scalar-relativistic Hartree-Fock run on two-atom system of uncharged Ni and Ag in free space, most stable electronic state found within the spin-unrestricted approach (remark: unlike r2SCAN's) finished: net number of unpaired spins (2 Å apart) = 3, net number of unpaired spins (2.2 Å apart) = 3
HSE06 on r²SCAN+rVV10 geometries run on gadolinium-doped Hf0.5Zr0.5O2, monoclinic P21/c polymorph, 6.25% cation-site substitution, 1.56% of O sites vacant as compensation, on a (001) polar-phase template at -1% epitaxial strain, in its own energetically favored orientation, one Hf15Zr15Gd2O63 quasirandom configuration (remark: not checked against measurements) finished: energy relative to the polar Pca21 film = -36.4 meV per formula unit